NiHfF6 (R-3, rhombohedral) by r2SCAN+U -> theoretical smallest direct band-gap energy Eg,dir 5.54 eV
Sr3W2O9 (C2/c, monoclinic) by HSE06 -> theoretical smallest direct band-gap energy Eg,dir 4.45 eV, theoretical electronic band gap Eg with SOC included 4.39 eV, ρ_calc 7.08 g/cm³, energy relative to competing phases 29 meV atom⁻¹
Al2GeSe (I-42d, tetragonal) by r²SCAN -> lattice thermal conductivity along the a axis at 300 K from the Boltzmann transport equation with r2SCAN 23.03 W m⁻¹ K⁻¹, lattice contribution to the thermal conductivity along b at 300 K (Boltzmann transport, r2SCAN meta-GGA) 23.03 W m⁻¹ K⁻¹, κph ∥ c (300 K, BTE, r2SCAN) 21.74 W m⁻¹ K⁻¹, phonon mean free path at which the normalized cumulative κL reaches 0.5 (BTE with r2SCAN, T = 300 K) 233.8 nm, isotopically pure average lattice thermal conductivity at 300 K (r2SCAN, BTE) 24.04 W m⁻¹ K⁻¹, τ_4ph⁻¹/τ_tot⁻¹ for heat-carrying modes (r2SCAN-BTE, T = 300 K) 9.4 %
Na3BiO(OH)4·2H2O (P-1) by HSE06 -> theoretical smallest direct band-gap energy Eg,dir 5.48 eV, theoretical electronic band gap Eg with SOC included 5.06 eV
AgCd2InS4 (I-42m, tetragonal) by G0W0@r2SCAN (with r2SCAN's spin-orbit coupling added) -> theoretical direct QP gap (G₀W₀+SOC) 1.84 eV, theoretical difference between the direct and fundamental band gaps (G0W0+SOC) 0.00 eV
Cs2S3 (Cmc21) by HSE06+D3 -> net magnetization 0.00 μ_B/atom
defect chalcopyrite ZnIn2Se4 by HSE06 with spin-orbit coupling -> offset of the lowest direct bandgap above the fundamental bandgap (HSE06 hybrid functional with spin–orbit interaction) 0.00 eV, HSE06 band gap reduction due to spin-orbit coupling 0.14 eV
ordered Ba0.25Sr0.75O (Pm-3m, cubic) by PBE0 -> electronic part of the relative permittivity (εel) 3.44, minimum optical phonon frequency at q = 0 92 1/cm, wavenumber of the highest vibrational mode at the Brillouin zone center with TO–LO splitting 466 1/cm